Calculated properties

formula & symmetry & theory & bulk modulus B0 [GPa] \\
\hline
Sc4Zn3Si (scandium zinc silicide) & No. 166 & DFT-PBEsol & 88 \\